According to hybrid DFT (HSE06), SrTiPd2Al in I-4m2 has a density of electronic states g(E) within roughly 0.2 eV on either side of the Fermi level of 0.901 states/eV per atom, a c11 of 60.90 GPa, a c12 of 104.0 GPa, a c13 of 63.75 GPa, a c33 of 102.3 GPa and a c44 of 20.15 GPa.

According to DFT-PBEsol, HfVCN in P-6m2 (remark: doubtful: the average over energy may be far from the value at the Fermi level itself, and can even change the other way) has a density of electronic states g(E) within roughly 0.2 eV on either side of the Fermi level of 0.161 states/eV per atom.

According to optB86b-vdW, TaMoPt4 in Pmmm has a density of electronic states g(E) within roughly 0.2 eV on either side of the Fermi level of 0.591 states/eV per atom.

According to WC+SOC, HfAgZn in P-6m2 has a density of electronic states g(E) within roughly 0.2 eV on either side of the Fermi level of 0.525 states/eV per atom and an average Fermi velocity of 4.983 10⁵ m/s.

According to hybrid DFT (HSE06), dhcp palladium (under uniaxial strain of -0.8% in the [11-20] direction) has a density of electronic states g(E) within roughly 0.2 eV on either side of the Fermi level of 1.154 states/eV per atom, an average Fermi velocity of 3.411 10⁵ m/s, a strain energy per atom of -11.04 meV per atom and a stress along the uniaxial loading direction (positive for tension) of 4.359 GPa.

At the rev-vdW-DF2 level, Ti3S4Se2 in P3m1 (using the Ge3S4Se2 cell parameters) shows a density of electronic states g(E) within roughly 0.2 eV on either side of the Fermi level of 0.229 states/eV per atom.

According to GFN1-xTB (tight binding), 1T-niobium(IV) selenide (2 GPa) has a density of electronic states g(E) within roughly 0.2 eV on either side of the Fermi level of 1.168 states/eV per atom and an average Fermi velocity of 2.202 10⁵ m/s.

At the rev-vdW-DF2 level, Au3CuAg2 in C2/m (+3% strain along the [010] axis, no transverse cell relaxation) shows a density of electronic states g(E) within roughly 0.2 eV on either side of the Fermi level of 0.280 states/eV per atom.